r2SCAN+rVV10 predicts that a T-phase (P42/nmc) Hf0.5Zr0.5O2 (101) film with 6 layers of metal ions and vacuum on both sides (indexed on a 3.6 × 3.6 × 5.2 Å cell, Hf and Zr in alternate planes, with 2 H2O taken up on each face, doped with 2 Gd for Hf and 1 O vacancy per 45 Å² cell, dopants in the middle layers) (remark: not checked against measurements; sensitive to the arrangement of H) has a layer-resolved mean bond-vector change on doping, cation layer 1 from the higher-E_vac face of the pristine film of 0.13 angstrom, a layer-resolved mean bond-vector change on doping, cation layer 2 from the higher-E_vac face of the pristine film of 0.26 angstrom, a layer-resolved mean bond-vector change on doping, cation layer 3 from the higher-E_vac face of the pristine film of 0.45 angstrom, a layer-resolved mean bond-vector change on doping, cation layer 4 from the higher-E_vac face of the pristine film of 0.44 angstrom, a layer-resolved mean bond-vector change on doping, cation layer 5 from the higher-E_vac face of the pristine film of 0.11 angstrom and a layer-resolved mean bond-vector change on doping, cation layer 6 from the higher-E_vac face of the pristine film of 0.08 angstrom. rev-vdW-DF2 gives a single Na adatom on bare θ-TaN(0001), ending in Ta a shortest distance to an Ta atom at the transition state of the lowest-barrier hop of 3.17 angstrom, a Δz from the clean surface's topmost atom, at the saddle point of the hop with the lowest activation energy of 2.83 angstrom, a Bader charge at the transition state of the lowest-barrier hop of 0.77 e and a size of the adatom's Hirshfeld spin moment at the activated state of the easiest hop of 0.00 Bohr magnetons. PBE0-D3(BJ)/SMD//B3LYP-D4 gives the aqueous cleavage of the Y-O bond of YF2(H2O)-OY(OH)2(H2O) (a cluster model of Y2O3) by H2O2 (keeping its O-O bond) (3 further explicit waters, etchant at 1 mol/L, an alternative to the lowest path found, a path on which the metal first binds the new group) (remark: this method missed its lab check; the metal has fewer neighbors than in many solids, so may react far more easily than its film; the metal may hold too few waters; ωB97M-V's barriers on metals are below measured ones; forms with a further bridge, which can be much lower, were left out) a ΔG‡(25 °C, largest rise from reactants or any earlier minimum) of 37.3 kJ/mol. PBE0-D3(BJ)/SMD//B3LYP-D4 gives H2O2/F⁻ oxidation of the Ge-Ge bond in Ge(OH)3-GeH3, a cluster model of germanium, in water (multi-step oxidation pathway, 3 extra explicit waters, 1 mol L⁻¹ pre-associated etchant) (remark: this method missed its lab check; ωB97M-V's barriers for Ge and SiGe are far above those from measured etch rates) a ΔG‡(25 °C, largest rise from reactants or any earlier minimum) of 98.9 kJ/mol and a log10(k_Eyring/s⁻¹) per bond at 25 °C with 1 mol/L pre-associated etchant of -4.5. harmonic transition-state theory on rev-vdW-DF2 gives the reaction Ni(tmeda)Cl2* → NiCl2* + tmeda* on Al/Ni-terminated NiAl(110) precovered with 21.9 Ni per nm² (1.64 nm² cell, tmeda: tetramethylethylenediamine) (remark: this method missed its lab check on clean surfaces' barriers; the path may rise further; only an estimate, as no saddle converged; may be too fast, as any rise to the separated fragments isn't counted) a log10 of the reactive sticking probability at 300 °C of 0.0. DFT (r2SCAN) predicts that an O atom (neighbours Zn at 1.99 Å (which has 4 O), In at 2.10 Å (6 O), In at 2.11 Å (6 O), In at 2.21 Å (4 O); 2.76 Å from the defect) at an O vacancy holding one H (charge -1; as H on metal; the missing O was bonded to 4 In; nearest metals In at 2.0 Å, In at 2.0 Å, In at 2.5 Å, In at 2.5 Å and Zn at 3.4 Å) in amorphous phase of In-Ga-Zn-O with 10:1:1 cation stoichiometry (remark: such values missed their lab check; a learned potential made the glass; it may ionize in a larger cell; metals trap two of the electrons, and in HSE06 such forms are almost never as stable as charge +1) has a ¹⁷O C_Q of 1.67 MHz and a quadrupole asymmetry parameter η of 0.36. HSE06 on r2SCAN geometries gives an H atom (of a hydroxyl; nearest O at 0.994 and 1.69 Å; its O has Ga at 1.88 Å (which has 4 O), In at 2.12 Å (6 O)) at interstitial H (charge +1; as a hydroxyl; nearest metals Ga at 2.5 Å, In at 2.7 Å, In at 2.7 Å, Ga at 2.8 Å and In at 3.1 Å) in amorphous In-Ga oxide (In:Ga = 1:1) (remark: such values missed their lab check, which had only other elements; a learned potential made the glass) a C_Q(²H) of 0.203 MHz and a quadrupole asymmetry parameter η of 0.06. r2SCAN+rVV10 gives the reaction Y-O + HCl → Y-Cl + H-O of one molecule with one Y-O bond in amorphous Y2O3 (at one 2.19 Å bond picked for a low transition state, with the attacked Y bonded to 6 O, and the leaving O to 3 Y at angles of 113° and 124° to the bond) (remark: this method missed its lab check on reaction energies; a learned potential made the glass; other bonds change too; the search is unsure in glasses with a metal; the molecule falls apart with no barrier; the attacked bond doesn't fully break) a reaction free energy (25 °C, 1 bar of each gas) of -0.62 eV, a reaction free energy (400 °C, 1 bar of each gas) of -0.02 eV and a reaction free energy (900 °C, 1 bar of each gas) of 0.75 eV.